First-principles data

* CoGeMn(10$\bar{1}$2) surface in P6$_3$mc: DFT-r2SCAN (remark: on the first side of (10−12), N next to Co and Mn, H to Co) E$_a$(NH$_3$(g) dissociative adsorption, r2SCAN) 0.11 eV, activation barrier E$_a$ for NH$_3$(ads) dissociation calculated with the r2SCAN functional 0.96 eV, r2SCAN TS energy for NH$_3$ dissociation relative to the gas-phase molecule and clean surface 0.112 eV